DFT results

| formula | case | theory | remark | lowest segregation energy, referenced to a substitutional site in bulk WSi$_{2}$ (negative values favour segregation) [eV] |
|---|---|---|---|---|
| Al in place of W at the WSi$_{2}$(110) (tetragonal) / TiN(111) (N-terminated) coincidence interface | one solute atom per 0.71 nm², matched at 4:9 surface cells, rotated by 0.2°, TiN strained by 1.2% and 0.4% | r2SCAN | not checked against measurements; an idealized interface, with no sites tried inside the TiN; the solute relaxes over 1 Å off that site | -4.53 |
| Co-for-Si substitution at the (112)[1-10] symmetric tilt grain boundary in WSi$_{2}$ with the C11b structure | one solute atom per 0.82 nm² | r2SCAN | not checked against measurements; the solute relaxes over 1 Å off that site | -1.03 |